{"formula": "ruthenium (10-10) surface (hcp) with one carbon adatom in each surface cell", "case": "cut with its top layer 0.78 Å above the next, 92 Å² surface cell", "xc": "r²SCAN", "remark": "not checked against measurements", "fraction of reflected electrons with conserved in-plane wavevector": 0.63, "fraction of electron reflection that is interband": 0.57}
{"formula": "N adatom on bcc Mo(100), one per surface cell", "case": "159 Å² surface cell", "xc": "r²SCAN", "remark": "not checked against measurements; the bare face reconstructs in this cell", "fraction of reflected electrons with conserved in-plane wavevector": 0.66, "fraction of electron reflection that is interband": 0.42}
{"formula": "O-covered fcc Cu(110), 8.3 O atoms nm⁻², random deposition followed by annealing", "case": "mean of 2 samples, 108 Å² surface cell", "xc": "r²SCAN", "remark": "not checked against measurements", "fraction of reflected electrons with conserved in-plane wavevector": 0.53, "fraction of electron reflection that is interband": 0.00}